Formula & System & Theory & Remark & Result \\
\hline
hexagonal NiAs(10-10)/GaSe(0001) [P6$_3$/mmc] stack & - & r²SCAN+rVV10 with HSE06 band edges & this method failed a lab check: a barrier's change between two metals on one substrate & barrier height Φ$_{Bn}$ 1.10 eV; barrier height Φ$_{Bp}$ 0.69 eV \\
2H delafossite AgAlO$_2$(10-10)/cubic ZnGa$_2$O$_4$(100) heterostructure & - & r²SCAN+rVV10 with HSE06 band edges & - & band offset VBM(AgAlO$_2$) − VBM(ZnGa$_2$O$_4$) 1.53 eV; band offset CBM(AgAlO$_2$) − CBM(ZnGa$_2$O$_4$) -0.01 eV \\
3C-Ag(111)/trigonal CaMg$_2$N$_2$(0001) stack & - & r²SCAN+rVV10 with HSE06 band edges & this method failed a lab check: a barrier's change between two metals on one substrate & barrier height Φ$_{Bn}$ 2.52 eV; barrier height Φ$_{Bp}$ 0.79 eV \\
Pt(111)/BaF$_2$(111) (fluorite type) interface & - & r²SCAN+rVV10 & this method failed a lab check: a work of adhesion's change between two substrates & work of separation W$_{sep}$ 0.59 J m-2; adhesion energy W$_{ad}$ (capped at twice the metal's surface energy) 0.59 J m-2; contact angle 136 ° \\
tetragonal Ga$_2$AsP(100) [zincblende (110)]/tetragonal AlInP$_2$(112) [zincblende (110)] heterostructure, coincidence cell 3 & - & DFT-HSE06 & not checked against measurements & band offset VBM(Ga$_2$AsP) − VBM(AlInP$_2$) 0.43 eV; band offset CBM(Ga$_2$AsP) − CBM(AlInP$_2$) 0.01 eV \\
WSi2 on N-terminated diamond(111) & - & r²SCAN with HSE06 band edges & this method failed its lab check & barrier height Φ$_{Bn}$ 1.04 eV; barrier height Φ$_{Bp}$ 4.26 eV \\
cubic GaP(110)/tetragonal AlGaAs$_2$(100) [zincblende (110)] heterostructure & - & r²SCAN+rVV10 with HSE06 band edges & not checked against measurements & band offset VBM(GaP) − VBM(AlGaAs$_2$) -0.27 eV; band offset CBM(GaP) − CBM(AlGaAs$_2$) 0.19 eV \\
Au(001) on OsB2(110) (ruthenium diboride structure) & - & r²SCAN+rVV10 & - & work of separation W$_{sep}$ 2.78 J m-2; adhesion energy W$_{ad}$ (capped at twice the metal's surface energy) 2.78 J m-2; contact angle 4 °; separation between the metal and substrate slabs 1.98 Å \\
Mo(110)/ZrO$_2$(110) (polar orthorhombic hafnia structure) interface & - & r²SCAN+rVV10 & this method failed a lab check: a work of adhesion's change between two substrates & work of separation W$_{sep}$ 1.94 J m-2; adhesion energy W$_{ad}$ (capped at twice the metal's surface energy) 1.94 J m-2; contact angle 115 ° \\
β-(Al$_{0.75}$Ga$_{0.25}$)$_2$O$_3$/β-(Al$_{0.25}$Ga$_{0.75}$)$_2$O$_3$ grown on β-AlGaO$_3$(001) & - & a dielectric-dependent hybrid + spin-orbit coupling & - & band offset CBM(β-(Al0.25Ga0.75)2O3) − CBM(β-(Al0.75Ga0.25)2O3) -0.989 eV; calculated E$_g$(β-(Al0.75Ga0.25)2O3) 6.909 eV; calculated E$_g$(β-(Al0.25Ga0.75)2O3) 5.659 eV \\
orthorhombic BaPdS$_2$(110) covered by β-DyH$_2$(111) & - & r²SCAN+rVV10 & - & shortest interatomic distance across the interface 1.67 Å; interface dipole Δ 0.05 eV \\
KSbO3/KNbO3 on SrTiO3(001) & - & a dielectric-dependent hybrid + spin-orbit coupling & - & band offset VBM(KSbO$_3$) − VBM(KNbO$_3$) -0.371 eV; calculated E$_g$(KSbO$_3$) 1.436 eV; calculated E$_g$(KNbO$_3$) 2.983 eV \\
orthorhombic ScAlN$_2$(110) [wurtzite (10-10)]/monoclinic La$_2$SiO$_5$(100) heterostructure & - & r²SCAN+rVV10 with HSE06 band edges & - & band offset VBM(ScAlN$_2$) − VBM(La$_2$SiO$_5$) 1.56 eV; band offset CBM(ScAlN$_2$) − CBM(La$_2$SiO$_5$) -0.47 eV \\
tetragonal BaTiO$_3$(110) covered by cubic Ba$_3$SnO(100) & - & r²SCAN+rVV10 & this method failed a lab check: work of separation & work of separation W$_{sep}$ 1.34 J m-2 \\
cubic Ir(111)/orthorhombic PbO(100) stack & - & r²SCAN+rVV10 with HSE06 band edges & this method failed a lab check: a barrier's change between two metals on one substrate & barrier height Φ$_{Bn}$ 0.85 eV; barrier height Φ$_{Bp}$ 2.05 eV \\
interfacial boron impurity on silicon lattice sites, ZrSi(001) on Si(111) & impurity sheet density 1.95×10¹⁴ cm⁻² & DFT-HSE06 & a nearly equal site gives another shift; a lone dopant may differ; an idealized interface; the same calculation in r2SCAN failed its lab check & Δφ$_{Bn}$, doped minus clean interface 0.58 eV \\
CsCl-type TbMg(110) covered by B2 NdZn(110) & - & r²SCAN+rVV10 & - & work of separation W$_{sep}$ 2.21 J m-2; shortest interatomic distance across the interface 3.02 Å; Φ(NdZn) − Φ(TbMg) -0.37 eV \\
largely disordered Y$_3$Rh/ZrO$_2$, with 7 interfacial O atoms per nm² & - & DFT-r2SCAN & a learned potential made the glass; this method failed its lab check & effective work function of the metal on the dielectric 3.549 eV \\
GdFeO3-type SrRuO$_3$(010) covered by monoclinic Al$_2$O$_3$(100) & - & r²SCAN+rVV10 & an idealized interface; this method failed its lab check & clamped-ion inverse interface capacitance 2.4 m²/F; EOT increase with ions held fixed 0.8 Å \\
Zr(0001)/Ti-terminated Ti$_5$Si$_3$(0001) (Mn5Si3 type) interface & - & r²SCAN+rVV10 & - & separation between the metal and substrate slabs 1.53 Å \\
P42/nmc HfO2(101) on R-3m RbHoO2(0001) & - & r²SCAN+rVV10 & - & work of separation W$_{sep}$ 0.34 J m-2; shortest interatomic distance across the interface 3.24 Å; interface dipole Δ 1.09 eV \\
TiAl/c-BN(110) & - & r²SCAN with HSE06 band edges & this method failed its lab check & barrier height Φ$_{Bn}$ 3.24 eV; barrier height Φ$_{Bp}$ 2.54 eV \\
Cr(110) on BeAl2O4(100) (olivine structure) & - & r²SCAN+rVV10 & - & separation between the metal and substrate slabs 1.67 Å \\
hexagonal YGa$_2$(0001)/monoclinic V$_2$O$_5$(001) stack & - & r²SCAN+rVV10 with HSE06 band edges & this method failed a lab check: a barrier's change between two metals on one substrate & barrier height Φ$_{Bn}$ 0.25 eV; barrier height Φ$_{Bp}$ 2.58 eV \\